Simulation summary

According to r2SCAN+rVV10 on rescaled r2SCAN geometries, the point defect He_i in TaN [P-62m, hexagonal] (a further low-energy site, He surrounded by 1 Ta and 3 N, offset 1.57 Å from the closest undisplaced Ta position) (remark: not checked against measurements) has a relative energy E_rel with respect to the site most favoured by r2SCAN (He with 4 Ta and 6 N neighbours, no zero-point correction) of 0.02 eV.